Calculated properties

We ran r2SCAN meta-GGA on NaScS2O8 (P-3m1) and found that its formation energy is -2.15 eV/atom.
When MoV₆W₃ (Amm2, #38) is calculated with PET-MAD-S 1.6 (machine-learned potential), the formation energy is -0.11 eV/atom.
We ran GGA-PBEsol on MgO₇Zn₆ (R3m, #160) and found that its bulk modulus is 141 GPa.
When CaZn4Se4Te (Imm2) is calculated with WC, the volume is 26.2 Å³/atom.
We ran GGA-PBEsol on Be3MgS2Se2 (R3m) and found that its elastic constant C13 is 36.91 GPa, its elastic constant C33 is 171.4 GPa, its elastic constant C44 is 19.41 GPa, its Poisson's ratio (Hill average) is 0.303, its longitudinal speed of sound in a polycrystal is 6.034 km/s and its transverse speed of sound in a polycrystal is 3.206 km/s.
We ran r2SCAN+D3(BJ) on SSeZr (R3̄m, #166) (cell parameters taken from PtSSe) and found that its lowest optical phonon at the zone centre (negative if imaginary) is 50.51 cm⁻¹.
When Ba₂GaO₆Sb (Fm3̄m, #225) is calculated with r2SCAN+D3(BJ), the volume is 13.0 Å³/atom.
We ran HSE06 hybrid DFT on AlB₃P₂Sb₂ (P3m1, #156) and found that its formation energy is 0.12 eV/atom.
When CoHfNiSi₂ (I4̄m2, #119) is calculated with HSE06 hybrid DFT, the transverse speed of sound in a polycrystal is 3.416 km/s and the elastic Debye temperature is 474.6 K.
We ran PET-OMat-S (machine-learned potential) on AgAl₂Ni (R3m, #160) and found that its bulk modulus is 104 GPa.
When Se₂Te (C2, #5) is calculated with rVV10 (remark: doubtful: it relaxed to a cell whose proportions differ from the given one's by over 8%; without LO-TO splitting), the highest zone-center phonon is 167 cm-1.
We ran PET-OMat-S (machine-learned potential) on Ir₃NiSi₂ (P4̄m2, #115) and found that its shear modulus (Hill average) is 61.82 GPa, its Young's modulus (Hill average) is 169.9 GPa, its elastic constant C11 is 299.6 GPa, its elastic constant C12 is 223.8 GPa, its elastic constant C13 is 148.8 GPa and its elastic constant C33 is 381.9 GPa.
We ran r2SCAN meta-GGA on Ga₂NSb (Pmc2₁, #26) (at a pressure of 4 GPa) and found that its lowest optical phonon at the zone centre (negative if imaginary) is 34.61 cm⁻¹.
We ran r2SCAN meta-GGA on CuGaAl (F-43m) and found that its resistivity at 300 K is 4.8 μΩ cm.
We ran GGA-PBEsol on Zr4C3N (Cmmm) and found that its resistivity at 300 K is 14.6 μΩ cm.
When Ir₂O₆Sr (P3̄1m, #162) is calculated with vdW-DF2 (remark: doubtful: it includes the strain energy of another functional's geometry), the formation energy is -1.57 eV/atom.